[r²SCAN+rVV10] Cs2NaSbCl6 double perovskite [Fm-3m]: formation energy from the elements = -1.9 eV per atom
[the study of a defect (r²SCAN, against HSE06's band edges)] monoclinic Ga2Ag2Se3S [C2], O interstitial: defect formation energy for a midgap Fermi level, minimized over the allowed atomic chemical potentials = 1.71 eV, energy to form the interstitial from its elemental reservoir at a mid-gap Fermi level = -0.50 eV
[r²SCAN+rVV10] monoclinic CsMnS3C3N3 [P21/c]: magnetization M = 0.0 μB/atom
[r²SCAN+rVV10] triclinic Cs2GeO2(111) surface [P-1]: surface energy γ = 0.3 J m⁻²
[HSE] triclinic GaSe2 [P-1]: calculated lowest direct bandgap = 1.36 eV
[HSE] orthorhombic In20La11SbO48 [F222]: volume = 15 Å³/atom
[r²SCAN] tetragonal Al2GeS(110) surface [I-42d] (remark: on (110), next to Al and Ge): energy of dissociatively adsorbed H2 with adjacent fragments, using the r²SCAN functional = -0.99 eV
[r²SCAN] GaV2N MAX phase, neutral Ga vacancy defect, μ_Ga at the Ga-rich limit: energy of formation = 1.9 eV
[r²SCAN] half-Heusler SnAuSc: calculated bandgap energy = 0.2 eV
[r²SCAN] tetragonal Al3Fe7 [P4/mmm]: maximum local magnetic moment = 2.70 μB, saturation magnetization = 0.00 T, unsigned degree of spin polarisation at EF = 0.00 %, ferromagnetic stabilization energy relative to the lowest competing magnetic order = -8 meV per magnetic atom
[r²SCAN] monoclinic Th5FeSe4 [C2/m]: volume = 26 Å³/atom
[r²SCAN] hexagonal Cu4Zr3Ge2 [P-62m], H interstitial: E_bind (single H interstitial) = 0.14 eV, relaxation volume Ω_rel of an interstitial hydrogen atom = 1.6 Å³, M_tot(host cell + one H atom) − M_tot(host cell) = 0.00 μB